Computed values

crystal & space group & system & theory & remark & result & experiment \\
\hline
NaLaSe2 & R-3m & v_Se^{0}, calculated in a cell of 52 atoms & r²SCAN+rVV10 & doubtful: the moment doesn't fit the electron count, so bands are partly filled on this k-mesh & total spin moment per cell 1.029 μB; maximum site-projected spin moment 0.065 μB & - \\
Zr3Ni4Si2 & P31m & v_Zr^{0}, 27-atom simulation cell, with respect to the elemental phases & DFT-HSE06 & doubtful: it includes the strain energy of another functional's geometry & formation energy 4.05 eV & - \\
(110) PbO2 surface & I4/m & slab thickness = 15.9 Å & DFT-HSE06 & - & calculated energy band gap 1.44 eV & bulk PbO2 (β, P42/mnm): optical gap 1.7 eV \\
(001) ordered Mg0.5Hg0.5O surface & C2/c & slab thickness = 5.3 Å & DFT-r2SCAN & - & calculated energy band gap 2.89 eV & - \\
(110) BaYIn2 surface & P4/mmm & slab thickness = 11.0 Å & GAM & - & DOS within ~0.2 eV of E_F 0.746 states/eV per atom & - \\
(11-20) CaGeSeO6 surface & P312 & slab thickness = 7.3 Å & DFT (LDA) & - & E_vac − E_CBM 5.12 eV & - \\
CuAl4 & I4/mmm & - & AM05 & - & DOS within ~0.4 eV of E_F 0.316 states/eV per atom & - \\
Pb3ZnSTe3 & Amm2 & (110) surface, 10.3 Å film & DFT-PBEsol & - & E_vac − E_CBM 3.75 eV & - \\
Cs2HOCl & P21/m & - & DFT-PBEsol & - & lowest zone-center optical phonon frequency (negative if imaginary) 26.02 1/cm & - \\
B1 CdO & - & v_Cd^{0}, 32-atom cell, O-rich growth conditions & DFT-r2SCAN & - & formation energy 2.07 eV & - \\
Ni3InSnS2 & R-3m & v_In^{0}, calculated in a cell of 28 atoms & DFT-r2SCAN & - & DOS within ~0.4 eV of E_F 0.444 states/eV per atom & - \\
CuIr3In8 & Pm-3m & - & r²SCAN+D3(BJ)-ATM+SOC & - & formation enthalpy -0.22 eV per atom & - \\
YZrGe & I4/mmm & (001) surface, 7.9 Å film & r²SCAN+SOC & - & E_vac − E_F 2.74 eV & - \\
ZrTe & P-6m2 & W substituting for Zr, 1 in 18 & DFT-HSE06 & - & substitution energy 4.75 eV & - \\
AlB2 & P6/mmm & Ir_Al, 1-in-24 replacement & optPBE-vdW & - & DOS within ~0.4 eV of E_F 0.144 states/eV per atom & - \\
chalcopyrite MgSiP2 & - & Ru_Si, 1-in-10 replacement & AK13 & - & calculated widest gap in the density of states around E_F 1.060 eV; calculated gap between the highest occupied and lowest unoccupied levels 1.060 eV & undoped MgSiP2 (chalcopyrite, I-42d): band gap 2.03 eV (298 K, pseudodirect, E perpendicular to c, photoconductivity) \\